When Si substituting for Zr in monoclinic zirconium(IV) oxide (P21/c, #14) (charge +1, spin 1/2, about C1 symmetry, nucleus: Zr with 7 O at 2.08 to 2.19 Å, 2.08 Å from the atom with the most spin) is calculated with PBEsol on HSE06 geometries (remark: the isotropic part is numerically unsure by about 3 MHz; the isotropic part lacks core polarization), the isotropic ⁹¹Zr HFCC is 12.2 MHz.